Calculated properties

Task: estimate the PET-OMat-S (machine-learned potential) result for Al substituting for Fe in ZrFeCo4 [F-43m] (1 in 4).
Answer: substitution energy E_sub -0.97 eV

Task: estimate the r2SCAN+rVV10 result for the point defect In_Sn (site 2 of 2) in AgSn2As3 [Cc] (1-in-12 replacement) (remark: doubtful: it includes the strain energy of another functional's geometry).
Answer: substitution energy E_sub -0.22 eV

Task: estimate the DFT-PBEsol result for As substituting for Te (6-fold site) in BaYCuTe3 [Cmcm] (1 in 18) (remark: doubtful).
Answer: substitution energy E_sub 1.21 eV

Q: What does DFT-PBEsol give for the point defect W_Si in Co3Si [P63/mmc] (1-in-6 replacement)?
A: The substitution energy E_sub is 1.34 eV.